Formula; Space group; Method; Remark; Energy of formation [eV per atom]
Hf3Zr4TiN8; P3m1, no. 156; DFT-r2SCAN; -; -1.86
RbCdBiBr6; P312, no. 149; PET-OMAD-S (machine-learned potential); -; -1.14
Nb4Pt; C2/m; PET-OMat-S (machine-learned potential); -; -0.21
Hf4NbZn5; P4/mmm, no. 123; r²SCAN+SOC; doubtful: it includes the strain energy of another functional's geometry; -0.17
In4AlN3P2; R3m, no. 160; r²SCAN+rVV10; -; -0.20
Mg2Cd3Se2Te3; Cm; DFT-HSE06; -; -0.88
Cs2AgCoCl6; P-3m1; SevenNet-l3i5+D3(BJ) (machine-learned potential); -; -1.26
ZrW2MoSe5S3; Pm, no. 6; DFT (LDA); doubtful: it includes the strain energy of another functional's geometry; -0.84